Simulation summary

Calculations on the (210) surface plane of Be2Ir2Zn [P4/mbm, No. 127] with RPBE yield an E_ads(C) from RPBE of 1.41 eV. Calculations on K2Sc6Te9 [P-31m, No. 162] with r2SCAN+rVV10 yield a B_0 of 34 GPa. Calculations on Y3InS6 [Ia-3] with r2SCAN yield an average volume per atom of 25 Å³ per atom. Calculations on the (11-24) surface of TbYB4 [P6/mmm] with r2SCAN+rVV10 yield a work function Φ of 3.2 eV. With r2SCAN, we obtain for CrNiP2 [P6_3/mmc, No. 194] a B_0 of 130 GPa. With r2SCAN, we obtain for the (010) surface plane of AgBi3 [Imm2, No. 44] a ΔE_H* (r2SCAN) of 0.48 eV, a ΔE_Cl* (r2SCAN) of -0.45 eV and a r²SCAN adsorption energy difference ΔE_H* − ΔE_Cl* of 0.93 eV. Calculations on the (100) surface of CuZn4AlS6 [P21] with the study of adsorption in HSE06 (starting from r2SCAN's structures) yield a CO adsorption energy (HSE06) of -0.49 eV. With r2SCAN, we obtain for the (12-1) surface plane of CaNd3O12Ru4 [Pm, No. 6] a γ_surf of 1.5 J m⁻². With r2SCAN, we obtain for MgAg7BeIn23As16Se16 [P1] a B_0 of 54 GPa. Calculations on Al2NiO [I-4m2, No. 119] with r2SCAN yield a magnetization M of 0.0 μB/atom. Calculations on ReSeTe [F-43m, No. 216] with r2SCAN+rVV10 yield a calculated band gap of 0.3 eV. Calculations on BaCu2O4 [I41/a] with r2SCAN yield an area-weighted mean surface energy from the Wulff construction of 0.92 J m⁻², a percentage of total facet area from the dominant form in the equilibrium morphology of 31 %, an equilibrium morphology flatness of 1.53, an elongation of the crystal's equilibrium form of 1, a Wulff crystal sphericity of 0.91 and a nanoparticle formation energy (size 5 nm) of -1.303 eV/atom. Calculations on the (121) surface plane of Ga4In20PdRh11Te4 [Amm2, No. 38] with r2SCAN yield a γ_surf of 0.9 J m⁻². Calculations on Co5Ge5RbSr2 [P4/nmm, No. 129] with r2SCAN+rVV10 (remark: the magnetic order is undecided) yield a maximum local magnetic moment of 0.71 μB, a J_s of 0.00 T, an abs(P(E_F)) of 0.00 % and a FM stabilisation energy against the most favourable competing order of -2 meV per magnetic atom. With r2SCAN, we obtain for ScTi2TaC4 [R-3m] a magnetization M of 0.0 μB/atom. Calculations on C40 niobium disilicide (slab: large) with r2SCAN (remark: −1.74 eV and −1.13 eV on other faces) yield a ΔE_F* (r2SCAN) of -1.85 eV.